Simulation summary

formula & space group & case & method & work function φ [eV] \\
\hline
Y2InP & R-3m & (11-20) face, 5.8 Å thin film & r2SCAN+SOC & 3.17 \\
Hf2Nb2Zn & I4/mmm & (101) face, 9.8 Å thin film & vdW-DF-C09 & 3.04 \\
V3Mo2Ru & Cmmm & (010) face, 6.4 Å thin film & r2SCAN+D3(BJ)-ATM & 4.72 \\
LaTi2Rh2 & I4/mmm & (100) face, 8.5 Å thin film & AM05 & 2.98 \\
CuBiO3 & - & (100) film, about 10 Å thick (on the ordered crystal's own axes), with Sb for the outermost Bi & PBEsol & 6.06 \\
BaCaAs2 & P-6m2 & (11-20) surface, 9.4 Å film & rev-vdW-DF2 & 2.69 \\
MgHf2S4 & C2/m & (001) face, 5.5 Å thin film & r2SCAN+rVV10 & 5.37 \\
Co2NiCu3 & P3m1 & (11-20) surface, 4.9 Å film & vdW-DF-cx & 4.35 \\